First-principles data

- elementary step O$_3$* → O$_2$* + O* on PF$_3$-covered Ir(111) with 2.9 preadsorbed PF$_3$ per nm², surface cell area 1.03 nm²: rev-vdW-DF2 (remark: this method missed its lab check on clean surfaces' barriers; no saddle, as the path falls straight to the products; the top lies below the separated reactants or products) maximum energy along the proposed path relative to the separately adsorbed products 2.07 eV, top of the proposed energy profile, with the gas-phase reactant as the zero of energy -2.69 eV
- Si2N2O [Cmc21], Al on Si's site next to N on O's site, in its lowest form at each charge: r2SCAN (remark: the pair may not be bound; not checked against measurements) min eig(P$_{ij}$), elastic dipole tensor, q = -2, E$_F$ − E$_{VBM}$ = 0 (positive for expansion) 6.3 eV, median eigenvalue of P$_{ij}$ for q = -2 and E$_F$ = E$_v$ (positive = lattice expansion) 10.6 eV, highest elastic dipole principal value for the defect with charge -2, Fermi level at the top of the valence band (expansion positive) 18.1 eV
- In_S point defect in suspended monolayer 1T-SnS$_2$: HSE06 (remark: the same atoms are lower as another defect; such sites, shapes and spins missed their lab check) net magnetic moment from spin at q = +1 0.0 μB, In–S bond length to the nearest neighbor (q = +1) 2.85 Å, vertical height of In above the outermost atomic layer of the monolayer, charge state +1 1.82 Å, atomic charge of In by Bader partitioning, total charge +1 0.72 e, net magnetic moment from spin at q = 0 1 μB, In–S bond length to the nearest neighbor (q = 0) 2.92 Å
- (11$\bar{2}$1)[1$\bar{1}$00] symmetric tilt grain boundary in hcp Ru, T = 0 K, tension along the boundary normal with fixed in-plane cell, bicrystal of 40 sites, 4.7 Å wide at its narrowest, 13 Å boundary separation: PBEsol (remark: not checked against measurements) Δσ$_{ideal}$/σ$_{ideal}$,bulk with the bulk reference loaded the same way in its primitive cell -23.8 %
- layer of atomic N on the Si/Ti-terminated C54-TiSi2(131) surface, axes a < b < c, 5.4 N atoms/nm²: rev-vdW-DF2 (remark: this method missed its lab check on pure metals) mean adsorption energy per N atom, N taken from gaseous NH$_3$ minus 3/2 H$_2$, negative if exothermic -0.43 eV
- In-Zn-O in the amorphous phase (In:Zn at. ratio 1:1), In atom (bonded to 6 O; 3.69 Å from the defect) at interstitial H (charge -1; as a hydroxyl; nearest metals In at 2.6 Å, In at 2.7 Å, In at 3.2 Å, In at 3.2 Å and In at 3.4 Å): r2SCAN (remark: not checked against measurements; a learned potential made the glass; it may ionize in a larger cell; metals trap two of the electrons, and in HSE06 such forms are almost never as stable as charge +1; without the cell's charged background, about 0.2 eV higher per unit of positive charge; with the core hole its sign may differ) In 1s binding energy shift in the initial-state approximation, relative to the In mean in the pristine film -0.12 eV, In 1s binding energy shift in the initial-state approximation, relative to the same atom without the defect -0.25 eV
- VN (vanadium mononitride) [P$\bar{6}$m2], Ag incorporated on the vanadium sublattice: optB86b-vdW on r²SCAN geometries (remark: not checked against measurements) Ag impurity formation energy, referenced to bulk Ag and bulk V 6.79 eV
- rhombohedral Sb2Te3 [R-3m], Li on Sb's site: HSE06 + a hydrogenic model with r²SCAN's band mass (remark: an unsure finite-size correction; spin-orbit coupling matters here, and is left out; this method missed its lab check) (0/-1) CTL above the VBM 0.00 eV, (0/-1) CTL below the CBM 0.47 eV, (-1/-2) CTL above the VBM 0.00 eV, (-1/-2) CTL below the CBM 0.47 eV